crystal	symmetry	system	theory	result
rhombohedral NaScO<sub>2</sub>	R-3m	-	r2SCAN+D3(BJ)	formation energy -2.87 eV per atom
monoclinic NbMn<sub>2</sub>O<sub>6</sub>	C2/m	-	DFT-HSE06	density of states within about 0.2 eV of the Fermi level 0.157 states/eV per atom; spin polarisation near the Fermi level 100 %; largest spin moment on one atom 3.231 μB
trigonal CoAu<sub>5</sub>In<sub>2</sub>Bi<sub>2</sub>	P3m1	-	DFT-PBEsol	volume 21.2 Å³ per atom
tetragonal Mg<sub>2</sub>HgZnS<sub>4</sub>	I-42m	applied [100]–[001] shear of +1.5%	DFT-PBEsol	hole mass (harmonic mean over directions) 0.434 m_e; energy relative to the unstrained cell 0.453 meV/atom; shear stress 0.434 GPa
1T-PdSe<sub>2</sub>	-	-	AM05	density of states within about 0.2 eV of the Fermi level 0.413 states/eV per atom; mean Fermi velocity 5.967 10⁵ m/s
tetragonal Ag<sub>2</sub>PbSiO<sub>4</sub>	I-4	4 GPa	DFT-HSE06	calculated smallest direct gap 2.679 eV
monoclinic Sr<sub>4</sub>Mg<sub>4</sub>SnSb<sub>3</sub>	Pm	-	DFT-HSE06	density of states within about 0.4 eV of the Fermi level 0.354 states/eV per atom
tetragonal NbVNi<sub>12</sub>In<sub>2</sub>	I4/mmm	-	DFT-PBEsol	density of states within about 0.4 eV of the Fermi level 0.573 states/eV per atom
Au6In5	C2/m	-	DFT-PBEsol	formation energy -0.19 eV per atom
Mg6SnO8	Fm-3m	-	DFT-PBEsol	bulk modulus 134 GPa
rhombohedral Hf<sub>3</sub>Si<sub>4</sub>C<sub>7</sub>	R3m	-	DFT-PBEsol	formation energy -0.08 eV per atom
orthorhombic TaCu<sub>6</sub>Al<sub>5</sub>	Cmmm	+1.6% biaxial strain parallel to (001)	DFT-PBEsol	volume 13.4 Å³ per atom